Simulation summary

When ZrTaC$_2$ (space group R-3m) is calculated with r2SCAN, the worst-axis ρ$_{0λ}$ is 11.1 ×10⁻¹⁶ Ω m².
When CoIn$_3$ (space group P4$_2$/mnm) is calculated with r2SCAN, the worst-axis ρ$_{0λ}$ is 44.7 ×10⁻¹⁶ Ω m².
When W$_3$Pt$_{11}$ (space group Amm2) is calculated with r2SCAN, the worst-axis ρ$_{0λ}$ is 23.7 ×10⁻¹⁶ Ω m².
When La3RhGa (space group C2/m) is calculated with r2SCAN, the worst-axis ρ$_{0λ}$ is 40.1 ×10⁻¹⁶ Ω m² and the current spin polarization is -5 %.
When Cu$_2$AgGa$_8$ (space group C2/m) is calculated with r2SCAN, the worst-axis ρ$_{0λ}$ is 13.3 ×10⁻¹⁶ Ω m².
We ran r2SCAN on Cr$_2$MnB$_2$ (space group P4/mbm) and found that its worst-axis ρ$_{0λ}$ is 41.0 ×10⁻¹⁶ Ω m².
When La8RhPt2 (space group C2/m) is calculated with r2SCAN, the worst-axis ρ$_{0λ}$ is 31.6 ×10⁻¹⁶ Ω m² and the current spin polarization is 12 %.
When Mg7Ag12Ga (space group R3m) is calculated with r2SCAN, the worst-axis ρ$_{0λ}$ is 15.7 ×10⁻¹⁶ Ω m².